formula & symmetry & system & theory & remark & result \\
\hline
2H-tungsten telluride & - & - & rev-vdW-DF2 & - & median energy of the optical transitions 3.293 eV \\
SnGe3Se3Te & Amm2 & +2% biaxial strain in the (100) plane & r2SCAN & - & median energy of the optical transitions 1.950 eV; energy relative to the unstrained cell 4.920 meV/atom; mean in-plane stress, positive in tension 1.612 GPa \\
PbGe$_{3}$Te$_{4}$ & R3m & - & QSGW+BSE & - & median energy of the optical transitions 2.229 eV \\
AlGa$_{2}$ScN$_{4}$ & Pmm2 & - & HSE06+BSE & - & median energy of the optical transitions 6.488 eV \\
wurtzite-derived Mg$_{2}$PN$_{3}$ & - & [001] axis strained uniaxially by +1.5% & PBEsol & - & median energy of the optical transitions 8.726 eV; energy relative to the unstrained cell 1.007 meV/atom; uniaxial stress, positive in tension 2.156 GPa \\
α-PbO2-type stannic oxide & Pbcn & (100) in-plane biaxial strain of -1.5% & r2SCAN & - & median energy of the optical transitions 9.820 eV; energy relative to the unstrained cell 4.542 meV/atom; mean in-plane stress, positive in tension -3.772 GPa \\
krypton (Kr) & Fm$\bar{3}$m & at p = 6 GPa & r2SCAN & - & median energy of the optical transitions 13.37 eV \\
hashemite (barium chromate) & - & - & r2SCAN & - & median energy of the optical transitions 6.474 eV \\
BNH$_{5}$I & Cmc2$_{1}$ & - & r2SCAN+rVV10 & - & median energy of the optical transitions 8.294 eV \\
Ca2AuO2I & R-3m & +1.5% biaxial strain in the (10-10) plane, other dimensions held & r2SCAN & - & median energy of the optical transitions 6.947 eV; energy relative to the unstrained cell 3.505 meV/atom; mean in-plane stress, positive in tension 1.879 GPa \\
Cd$_{2}$PtPd$_{2}$O$_{8}$ & C2/m & - & PBEsol & - & median energy of the optical transitions 3.817 eV \\
ordered Si$_{0.5}$Ge$_{0.375}$Sn$_{0.125}$ & Cmm2 & - & TASK & - & median energy of the optical transitions 4.302 eV \\
Ag$_{3}$LiNa$_{2}$C$_{6}$ & R32 & - & PBEsol & doubtful: two programs disagree under PBEsol & median energy of the optical transitions 5.145 eV \\
CdI$_{3}$ & C2 & (100) in-plane biaxial strain of +1.6% & r2SCAN+rVV10 & - & median energy of the optical transitions 5.321 eV \\
CdAgCsSe$_{2}$ & I$\bar{4}$m2 & using the CsAgCdTe$_{2}$ cell parameters & PBEsol & - & median energy of the optical transitions 4.190 eV \\
strontium peroxide (SrO$_{2}$) & Pnma & (001) in-plane biaxial strain of +1.6%, no out-of-plane cell relaxation & r2SCAN & - & median energy of the optical transitions 9.969 eV; mean in-plane stress, positive in tension 2.641 GPa \\